DFT results

Compound & Space group & experimental value & Theory & Result \\
\hline
CrO$_2$ & Pa-3, #205 & CrO2 (P42/mnm): saturation magnetisation 0.647 T (298 K) & r²SCAN & largest atomic moment 2.04 μB; magnetisation 0.89 T; size of the spin polarisation at Fermi level 100 %; lead of parallel spins over the best other order 93 meV per magnetic atom \\
ZrPtBe & P-62m & - & r²SCAN & energy of formation -0.91 eV/atom \\
HgAu$_2$O$_2$ & P4$_1$2$_1$2, #92 & - & r2SCAN+D4 & energy of formation -0.17 eV/atom \\
As & P2/m, #10 & As (γ yellow): formation enthalpy 3.53 kcal/mol (298 K) & GGA-PBEsol & energy of formation 0.01 eV/atom \\
tetragonal RbCrF3 perovskite & I4/mcm & - & r2SCAN+U & energy of formation -2.88 eV/atom \\
Ca2CoO4 & Fd-3m & - & r2SCAN+U & largest atomic moment 3.07 μB; magnetisation 0.00 T; lead of parallel spins over the best other order -15 meV per magnetic atom \\
RbReN$_2$ & Cmce, #64 & - & r²SCAN & volume 19.8 Å³/atom \\
Cu$_2$MnO$_3$ & Ama2, #40 & - & r²SCAN & volume 11.1 Å³/atom \\
NpIr$_2$Si$_2$ & I4/mmm, #139 & - & GGA-PBE & volume 16.7 Å³/atom \\
Ti$_4$Mn$_3$Cu & Im-3m, #229 & - & r²SCAN & density 6.30 g/cm³; energy above competing phases 41 meV/atom; cohesive energy 4.13 eV/atom; states at Fermi level 1.07 per eV per atom \\
Rh$_2$O$_3$ & C2/m, #12 & - & DD-r2SCANH with spin-orbit coupling & excess of the least direct gap over the band gap by DD-r2SCANH 0.00 eV \\
NaIn$_2$GaF$_6$ & Fm-3m, #225 & - & GGA-PBE & volume 15.7 Å³/atom \\